[r2SCAN meta-GGA] amorphous InGaZnO4 of low density (4.75 g/cm³), O atom (bonded to 2 In and 2 Zn; 2.66 Å from the defect) at an O vacancy (charge +2; the missing O was bonded to 3 In and 1 Ga; nearest metals In at 2.0 Å, Ga at 2.2 Å, In at 2.4 Å, In at 2.8 Å and Zn at 3.5 Å) (remark: not checked against measurements; a learned potential made the glass; without the cell's charged background, about 0.2 eV higher per unit of positive charge; with the core hole its sign may differ): initial-state O 1s core-level shift (CLS) from the mean O binding energy in the defect-free film = 0.45 eV, initial-state O 1s core-level shift (CLS) from the same atom's binding energy in the pristine structure = 0.20 eV